Calculated properties

| formula | symmetry | system | functional | remark | result |
|---|---|---|---|---|---|
| amorphous multicomponent oxide with In, Ga and Zn cations in a mole ratio of 1:2:1 | - | O atom (bonded to 3 Ga; 3.32 Å from the defect) at an O vacancy holding two H (charge 0; as two H on metals; the missing O was bonded to 3 In; nearest metals In at 2.1 Å, In at 2.1 Å, In at 2.1 Å, Ga at 3.2 Å and Zn at 3.7 Å) | r2SCAN | not checked against measurements; a learned potential made the glass; with the core hole its sign may differ | initial-state O 1s binding-energy shift (relative to its element's mean in the defect-free film) 0.73 eV; initial-state O 1s binding-energy shift (relative to the same atom without the defect) 0.06 eV |
| gas-phase dissociation of the loosely bound CHF2I⁻ complex into CHFI⁻ and F | - | - | ωB97M-V//ωB97X-D3(BJ) | not checked against measurements | dissociation energy at 0 K 4.56 eV |
| HfNi4As2 | P42/mnm | r2SCAN structure | HSE06 + Boltzmann transport with a constant mean free path | not checked against measurements | transverse orbital magnetoresistance Δρ/ρ (averaged over three axes, with field times mean free path at 100 T nm) 1.7 %; transverse orbital magnetoresistance Δρ/ρ (averaged over three axes, with field times mean free path at 1000 T nm) 36 %; longitudinal orbital magnetoresistance Δρ/ρ (averaged over three axes, with field times mean free path at 100 T nm) 0.64 %; longitudinal orbital magnetoresistance Δρ/ρ (averaged over three axes, with field times mean free path at 1000 T nm) 11 % |
| InGaZnO4 in the amorphous state | - | Ga atom (bonded to 4 O; 2.89 Å from the defect) at an O vacancy (charge 0; the missing O was bonded to 2 Ga and 1 Zn; nearest metals In at 2.1 Å, Zn at 2.1 Å, Ga at 2.2 Å, Ga at 2.9 Å and In at 3.2 Å) | r2SCAN | not checked against measurements; a learned potential made the glass; with the core hole its sign may differ | initial-state Ga 1s binding-energy shift (relative to its element's mean in the defect-free film) 0.29 eV; initial-state Ga 1s binding-energy shift (relative to the same atom without the defect) 0.32 eV |